{"formula": "Cd₂Zn₆S₇Se", "sg": "P3m1, no. 156", "case": "(0001) biaxial strain, ε = -1.6%", "xc": "DFT-PBEsol", "remark": "doubtful", "mean biaxial stress (tension positive) [GPa]": -2.185}
{"formula": "Sn₂GeSeTe₂", "sg": "P3̄m1, no. 164", "case": "(0001) biaxial strain, ε = +0.8%", "xc": "DFT-PBE", "mean biaxial stress (tension positive) [GPa]": 0.401}
{"formula": "ErNi₂Si₂", "sg": "I4/mmm, no. 139", "case": "under biaxial strain of +3% in the (100) plane, other dimensions fixed", "xc": "DFT-PBEsol", "mean biaxial stress (tension positive) [GPa]": 8.474}
{"formula": "Ge3Si3N8", "sg": "R3", "case": "-1.2% biaxial strain in the (0001) plane", "xc": "DFT-PBEsol", "mean biaxial stress (tension positive) [GPa]": -6.247}
{"formula": "fluorite-type CoSi₂", "sg": "Fm3̄m, no. 225", "case": "under biaxial strain of +2.4% in the (001) plane, other dimensions fixed", "xc": "PW91", "remark": "doubtful", "mean biaxial stress (tension positive) [GPa]": 8.064}
{"formula": "AlIn₃O₆", "sg": "R3, no. 146", "case": "under biaxial strain of -3% in the (101̄0) plane, other dimensions fixed", "xc": "DFT-PBE", "mean biaxial stress (tension positive) [GPa]": -12.35}
{"formula": "GaAlSb₂", "sg": "C2/m, no. 12", "case": "(001) biaxial strain, ε = +1%", "xc": "DFT-r2SCAN", "mean biaxial stress (tension positive) [GPa]": 1.299}
{"formula": "In₂Ga₃AlSb₆", "sg": "Pmm2, no. 25", "case": "under biaxial strain of +2.4% in the (100) plane, other dimensions fixed", "xc": "DFT-PBEsol", "mean biaxial stress (tension positive) [GPa]": 2.444}
{"formula": "GeSi₅N₈", "sg": "I4̄, no. 82", "case": "under biaxial strain of +3% in the (110) plane, other dimensions fixed", "xc": "DFT-PBE", "mean biaxial stress (tension positive) [GPa]": 15.71}
{"formula": "stannite Cu₂CoSiS₄", "case": "(001) biaxial strain, ε = +1.6%", "xc": "DFT-PBEsol", "remark": "doubtful", "mean biaxial stress (tension positive) [GPa]": 1.790}
{"formula": "Mo₂SeTe₃", "sg": "P6̄m2, no. 187", "case": "(0001) biaxial strain, ε = -3%", "xc": "rev-vdW-DF2", "mean biaxial stress (tension positive) [GPa]": -5.542}
{"formula": "CaF2-type NiSi₂", "case": "(110) biaxial strain, ε = -0.8%", "xc": "DFT (LDA)", "remark": "doubtful", "mean biaxial stress (tension positive) [GPa]": -2.210}